DFT results

Calculations on ordered Ge₀.₅Si₀.₅C(100) (space group Pmc2₁) with r2SCAN yield a specific surface energy of 2.57 J/m².

With r²SCAN+rVV10, we obtain for La1 Sc2 Te4(001) (space group Cmcm) a specific surface energy of 0.62 J/m².

With r²SCAN+rVV10, we obtain for Bi2 Sb1 Te1(101̄4) (space group R3̄m) a specific surface energy of 0.39 J/m².

With r2SCAN, we obtain for Cs₂SnO₃ (cesium stannate) (space group Cmcm) a D_calc of 5.60 g/cm3, an energy above the lowest-energy combination of other phases of -51 meV per atom and an atomization energy per atom of 3.94 eV/atom.

Calculations on Cl2 P4 Se1 Si1 (space group P1̄) (gap: HSE06, wavelength: 589, thickness: 500) with r²SCAN with independent particles and HSE06's gap, at long wavelengths yield an index of refraction n(λ → ∞) at the independent-particle level of 2.51 and a zero-frequency birefringence at the independent-particle level of 0.480.

With HSE06, we obtain for Cu1 K1 Sc2 Te4 (space group Cmcm) a total magnetic moment per atom of 0.00 Bohr magnetons per atom.

Calculations on Bi1 O3 Rb1 (space group Pm3̄m) (compare: structure) with RPBE against the same structure relaxed again yield a RPBE energy above the lower-energy polymorph in the attempt's report of 163 meV per atom.

Calculations on Co1 In2 Mg1(212) (space group P4₂/mnm) (spin-unpolarized) with PBEsol yield a specific surface energy of 1.16 J/m².